Tl3Cd2PaSe6 (space group C2/m) by r2SCAN+rVV10 => average Bader volume per Tl atom 29.6 Å3, average Bader volume per Cd atom 18.1 Å3, average Bader volume per Pa atom 20.0 Å3, average Bader volume per Se atom 30.6 Å3
YMnNi4 (space group Cmmm) by r²SCAN => average Bader volume per Y atom 14.4 Å3, average Bader volume per Mn atom 13.1 Å3, average Bader volume per Ni atom 14.0 Å3